formula  symmetry  functional  result
N1 Sn1 Zr2  #194  r2SCAN  electrons per atom (filled shells, Zr 4d) 2.9; band centre from the Fermi level (filled shells, Zr 4d) -3.01 eV; electrons per atom (filled shells, Sn 5s) 1.4; band centre from the Fermi level (filled shells, Sn 5s) -7.93 eV; electrons per atom (filled shells, Sn 5p) 2.8; band centre from the Fermi level (filled shells, Sn 5p) -3.41 eV
GdInI6  C2  r²SCAN+rVV10  electrons per atom (filled shells, I 5p) 5.2; band centre from the valence band top (filled shells, I 5p) -1.41 eV
Ca2Rh2Zn3  C2/m  r2SCAN  electrons per atom (filled shells, Rh 4d) 9.0; band centre from the Fermi level (filled shells, Rh 4d) -2.10 eV; electrons per atom (filled shells, Zn 3d) 10; band centre from the Fermi level (filled shells, Zn 3d) -7.25 eV
La4 Mg1 Sn12  #229  r2SCAN  electrons per atom (filled shells, La 5d) 2.2; band centre from the Fermi level (filled shells, La 5d) -2.74 eV; electrons per atom (filled shells, La 4f) 0.2; band centre from the Fermi level (filled shells, La 4f) -1.15 eV; electrons per atom (filled shells, Sn 5s) 1.5; band centre from the Fermi level (filled shells, Sn 5s) -7.16 eV
Au2 La5 O2  #69  r²SCAN+rVV10  electrons per atom (filled shells, O 2p) 4.7; band centre from the Fermi level (filled shells, O 2p) -5.22 eV
Au1 Mg1 Pd2  #123  r2SCAN  electrons per atom (filled shells, Pd 4d) 9.5; band centre from the Fermi level (filled shells, Pd 4d) -2.33 eV; electrons per atom (filled shells, Au 5d) 9.8; band centre from the Fermi level (filled shells, Au 5d) -4.32 eV
Al4 La2 Pt3 Sn1  #115  r2SCAN  electrons per atom (filled shells, La 5d) 2.2; band centre from the Fermi level (filled shells, La 5d) -2.37 eV; electrons per atom (filled shells, La 4f) 0.2; band centre from the Fermi level (filled shells, La 4f) -1.91 eV; electrons per atom (filled shells, Pt 5d) 9.0; band centre from the Fermi level (filled shells, Pt 5d) -3.60 eV
In1 Sn3 Zr12  #123  r2SCAN  electrons per atom (filled shells, Sn 5s) 1.3; band centre from the Fermi level (filled shells, Sn 5s) -8.25 eV; electrons per atom (filled shells, Sn 5p) 3.1; band centre from the Fermi level (filled shells, Sn 5p) -3.08 eV
Pb1 S4 Tl2 Zr1  #15  r²SCAN+rVV10  electrons per atom (filled shells, Tl 6s) 1.9; band centre from the valence band top (filled shells, Tl 6s) -4.66 eV; electrons per atom (filled shells, Tl 6p) 0.9; electrons per atom (filled shells, Pb 6s) 1.9; band centre from the valence band top (filled shells, Pb 6s) -7.11 eV; electrons per atom (filled shells, Pb 6p) 1.5
C₅H₁₄AsNO₄  #4  r²SCAN+rVV10  electrons per atom (filled shells, As 4p) 1.2; band centre from the valence band top (filled shells, As 4p) -4.33 eV; electrons per atom (filled shells, O 2p) 5.0; band centre from the valence band top (filled shells, O 2p) -2.12 eV; electrons per atom (filled shells, N 2p) 3.7; band centre from the valence band top (filled shells, N 2p) -5.97 eV
S5 Sn1 Te1 Tl2  #36  r²SCAN+rVV10  electrons per atom (filled shells, Tl 6s) 1.9; band centre from the valence band top (filled shells, Tl 6s) -4.35 eV; electrons per atom (filled shells, Tl 6p) 1.0; electrons per atom (filled shells, Sn 5s) 1.2; band centre from the valence band top (filled shells, Sn 5s) -9.06 eV; electrons per atom (filled shells, Sn 5p) 2.0
In1 N4 Re1 Sr2  #2  r2SCAN  electrons per atom (filled shells, In 5s) 1.5; band centre from the valence band top (filled shells, In 5s) -3.43 eV; electrons per atom (filled shells, In 5p) 1.2; band centre from the valence band top (filled shells, In 5p) -2.53 eV; electrons per atom (filled shells, Re 5d) 4.3; band centre from the valence band top (filled shells, Re 5d) -4.88 eV
F2 Na9 O20 Si4 U3  #10  r²SCAN+U  electrons per atom (filled shells, U 6d) 1.7; band centre from the valence band top (filled shells, U 6d) -5.09 eV; electrons per atom (filled shells, U 5f) 2.5; band centre from the valence band top (filled shells, U 5f) -3.23 eV; electrons per atom (filled shells, Si 3p) 0.9; band centre from the valence band top (filled shells, Si 3p) -5.81 eV
Hf2 Ir3 Ni1 Si4  #115  r2SCAN  electrons per atom (filled shells, Si 3p) 2.9; band centre from the Fermi level (filled shells, Si 3p) -4.59 eV
Se3 Sn2  #62  r²SCAN+rVV10  electrons per atom (filled shells, Sn 5s) 1.6; band centre from the valence band top (filled shells, Sn 5s) -6.41 eV; electrons per atom (filled shells, Sn 5p) 1.9; electrons per atom (filled shells, Se 4p) 4.4; band centre from the valence band top (filled shells, Se 4p) -2.55 eV
Al2 Si7 Sr5  #12  r2SCAN  electrons per atom (filled shells, Al 3p) 2.4; band centre from the Fermi level (filled shells, Al 3p) -3.66 eV; electrons per atom (filled shells, Si 3p) 3.3; band centre from the Fermi level (filled shells, Si 3p) -2.97 eV